crystal & theory & remark & adatom-surface atom exchange rate per path at 25 °C [s⁻¹] & adatom-surface atom exchange rate per path at 100 °C [s⁻¹] & adatom-surface atom exchange rate per path at 250 °C [s⁻¹] & adatom-surface atom exchange rate per path at 400 °C [s⁻¹] \\
\hline
a single W adatom on Cu(100) under 1.5% of biaxial compression & transition-state theory on RPBE with r²SCAN+rVV10's prefactor & not checked against measurements; functionals disagree on its spin; the prefactor is assumed, and may be tenfold off & 18 & 3200 & 1.1e+06 & 2.9e+07 \\